Computed values

| Compound | Symmetry | Case | Theory | Result |
|---|---|---|---|---|
| intermetallic WZnAl₂ | Pmm2 | - | vdW-DF-cx | volume 15.2 Å³ per atom |
| intermetallic BaMgZn₂ | R3m | - | HISS | calculated band gap 0.00 eV |
| CuCN | P6mm | - | r2SCAN | electron effective mass 0.43 electron masses |
| RbLiMoO₄ (rubidium lithium molybdenum oxide) | P31c | +1% biaxial strain in the (0001) plane | MACE-MPA-0+D3(BJ) (machine-learned potential) | volume 18.6 Å³ per atom |
| MgBeHg2Te4 | P3m1 | - | PBEsol | bulk modulus 43 GPa |
| Mn₂CoAuSb₂ (manganese cobalt gold antimonide) | P4̄m2 | - | MACE-MPA-0 (machine-learned potential) | shear modulus (Hill average) 36.38 GPa; Young's modulus (Hill average) 97.31 GPa; elastic constant C11 151.1 GPa; elastic constant C12 64.37 GPa; elastic constant C13 79.14 GPa; elastic constant C33 150.0 GPa |
| RbBr (rubidium bromide) | R3m | on the lattice of RbCl | LDA | electron effective mass 0.34 electron masses |
| Zr₂W₂N₃ (zirconium tungsten nitride) | C2/m | -0.8% uniaxial strain along [100] | PBEsol | density of states within about 0.2 eV of the Fermi level 0.257 states/eV per atom; energy relative to the unstrained cell 0.699 meV/atom; uniaxial stress, positive in tension -2.440 GPa |